initially bare Ru(10-10), after adsorbing 8.7 Br per nm², 0.92 nm² cell
functional: r2SCAN+rVV10
remark: from a provisional projection; r2SCAN+rVV10's magnetism here may be an artefact
mean Br-Ru ICOHP (added Br bonded to 3 Ru): -1.66 eV
mean Br-Ru bond order ICOBI (added Br bonded to 3 Ru): 0.26